First-principles data

r²SCAN+rVV10 gives a monolayer of NbOI2-structured NbOClI with its Cl above and its I below (uniform P reversal with clamped lattice, s the all-atom path length) (remark: not checked against measurements) a ferroelectric displacement of the metal cations along the M–O chain axis at s = 0.04 Å of 0.10 angstrom, a ferroelectric displacement of the metal cations along the M–O chain axis at s = 0.07 Å of 0.08 angstrom, a ferroelectric displacement of the metal cations along the M–O chain axis at s = 0.12 Å of 0.05 angstrom, a ferroelectric displacement of the metal cations along the M–O chain axis at s = 0.18 Å of 0.01 angstrom and a ferroelectric displacement of the metal cations along the M–O chain axis at s = 0.23 Å of 0.00 angstrom.
optB86b-vdW predicts that a bilayer of WSiGeN4 (N-Si-N-W-N-Ge-N from the bottom) sliding from AbBcBbA BaAcAaB to AbBcBbA CbBaBbC stacking (sites lettered from the bottom, anions in capitals) (remark: not checked against measurements) has a lattice const. (fixed to the 1L value) of 2.957 angstrom, a change in the electrostatic potential offset (upper vacuum plateau minus lower) of 96.1 mV, a switchable 2D polarization (half the absolute change in out-of-plane dipole moment per unit area) of 0.425 pC/m and a peak interlayer shear stress (out of AbBcBbA BaAcAaB stacking) of 1135 MPa.
ωB97M-V//ωB97X-D3(BJ) predicts that the vapor-phase conversion of Ti(CH3)Cl3 to Ti(CH3N(CH3)NH)Cl3 by protonolysis with (CH3)2NNH2 (byproduct CH4) (remark: this method missed its lab check on transition metals' reaction enthalpies) has an enthalpy of reaction at 298 K of -161.6 kJ mol⁻¹, a molar Gibbs energy change on reaction at 100 °C and a pressure of 1 bar of -146.1 kJ mol⁻¹, a molar Gibbs energy change on reaction at 200 °C and a pressure of 1 bar of -141.4 kJ mol⁻¹, a molar Gibbs energy change on reaction at 300 °C and a pressure of 1 bar of -136.7 kJ mol⁻¹ and a molar Gibbs energy change on reaction at 400 °C and a pressure of 1 bar of -131.8 kJ mol⁻¹.
PBE0-D3(BJ)//ωB97X-D3(BJ) gives the gas-phase dissociative ionization e⁻ + Sc(OH)(OEt)2 → Sc(OEt)2 + OH⁺ + 2 e⁻ (remark: not checked against measurements) a thermochemical threshold at 0 K of 18.16 eV.
r²SCAN predicts that C on O's site next to Ti on Zr's site in monoclinic ZrO2 [P21/c] (charge +4, at a 3-fold site of O, C1 symmetry, atom: the defect's C, with 2 O and 1 Ti as neighbours) (remark: the structure may be metastable in r2SCAN) has an on-site IFC along the stiffest principal axis (rest of the lattice fixed) of 61.9 eV/Å², a middle eigenvalue of the on-site force-constant matrix with all other atoms held fixed of 51.9 eV/Å² and an on-site force constant along the softest direction (all other atoms fixed) of 10.2 eV/Å².
HISS predicts that a F–Lu defect pair (F_O–Lu_Hf) in monoclinic HfO2 [P2_1/c] (at the O site with 3 Hf neighbors (average distance 2.08 Å), spin moment 1 μB in the +1 charge state and 0 μB in the 0 charge state) (remark: such values missed their lab check) has an energy of the effective phonon mode at charge +1, 1D configuration coordinate for the +1/0 transition of 26 meV, a reorganization energy in charge state 0, from the optimized geometry of charge state +1 of 1.49 eV, a Huang–Rhys factor on the q = 0 potential energy surface, starting from the q = +1 structure of 46, an energy of the effective phonon mode at charge 0, 1D configuration coordinate for the +1/0 transition of 28 meV and a PL FWHM (0 K, electron capture, initial charge +1) of 0.55 eV.
HSE06 on r²SCAN geometries predicts that a Zn atom (bonded to 4 O; 3.51 Å from the defect) at an O vacancy (charge +2; the missing O was bonded to 4 Zn; nearest metals Zn at 2.2 Å, Zn at 2.4 Å, Zn at 2.5 Å, Zn at 2.8 Å and Zn at 3.5 Å) in amorphous In-Zn-O with In:Zn = 1:3 (remark: such values missed their lab check; a learned potential made the glass) has a C_Q(⁶⁷Zn) of -15.9 MHz.
DD-RSH-CAM + a hydrogenic model with r²SCAN's band mass predicts that interstitial K in Al8SbAs7 [F-43m] (an ordered alloy) (remark: a lower state may be missing; this method missed its lab check) has an E(+/0) - E_VBM of 1.75 eV and an E_CBM - E(+/0) of 0.03 eV.
DD-r²SCAN gives Ti incorporated on the Si sublattice in sinoite (Si2N2O) (total magnetic moment 0 μB for q = 0 and 1 μB for q = -1) (remark: such values missed their lab check) a reorganization energy in charge state 0, from the optimized geometry of charge state -1 of 1.05 eV, a Huang–Rhys factor on the q = 0 potential energy surface, starting from the q = -1 structure of 18, an energy of the effective phonon mode at charge 0, 1D configuration coordinate for the 0/-1 transition of 50 meV, a reorganization energy in charge state -1, from the optimized geometry of charge state 0 of 1.03 eV, a Huang–Rhys factor on the q = -1 potential energy surface, starting from the q = 0 structure of 19 and an energy of the effective phonon mode at charge -1, 1D configuration coordinate for the 0/-1 transition of 47 meV.
r²SCAN gives one S atom captured by the Al monovacancy in TiAl3 [I4/mmm] (minimum-energy site among the crystallographically distinct Al positions) (remark: not checked against measurements) a common logarithm of the vacancy content per matrix atom that puts half of the S in S–vacancy complexes at 100 °C of -63.2, a common logarithm of the vacancy content per matrix atom that puts half of the S in S–vacancy complexes at 400 °C of -35.4 and a common logarithm of the vacancy content per matrix atom that puts half of the S in S–vacancy complexes at 800 °C of -22.5.
r²SCAN+rVV10 gives the reaction Sb2(g) → Sb2* (adsorption of a growth species) on clean InP(001)-2×4 with mixed dimers (computational cell spanning 2.77 nm^2) (remark: a bond of the slab itself opens; its k-points omit Γ, so the gap may be too wide) an E_HOMO of the slab before adsorption, referenced to the vacuum level of -4.67 eV, a bottom of the unoccupied states of the slab before adsorption, relative to the vacuum level of -3.30 eV, a post-adsorption slab HOMO vs. E_vac of -4.61 eV and a LUMO of the slab with the adsorbed molecule vs. vacuum of -3.45 eV.
transition-state theory on HSE06-D3(BJ)//r²SCAN+rVV10 with a ωB97M-V cluster correction gives the reaction GeH3SiH3(g) + H* → SiH3* + GeH4(g) (exchange with a surface group; the molecule's Si atom gives one of its own H atoms to the leaving group, and takes the surface's) at a surface Si atom on hydrogen-terminated Si(111) surface (computational cell spanning 1.15 nm^2) (remark: not checked against measurements) a log10(r/s⁻¹) per free site from the gas at 1 Torr and 400 °C of -10.1, a log10(r/s⁻¹) per free site from the gas at 1 Torr and 600 °C of -7.2, a log10(r/s⁻¹) per free site from the gas at 1 Torr and 800 °C of -5.3, a log10(r/s⁻¹) per free site from the gas at 1 Torr and 1000 °C of -4.0, a log10 of the rate constant (s⁻¹) for reaction from the adsorbed state at 400 °C of -1.9 and a log10 of the rate constant (s⁻¹) for reaction from the adsorbed state at 600 °C of 1.4.